Calculated properties

monoclinic Sr3Pd2Sn3 [C2/m], (010) surface plane, 4.7 Å thick film by DFT-r2SCAN → calculated band gap 0.00 eV
orthorhombic Ba2Mg5Ag5 [Pmmm] by WC → calculated band gap 0.00 eV
trigonal BaMoWO6 [P312] by OFR2 → calculated band gap 0.00 eV
monoclinic Fe3CoNi6 [P21/m], (010) surface plane, 4.0 Å thick film by DFT-HSE06 → calculated band gap 0.00 eV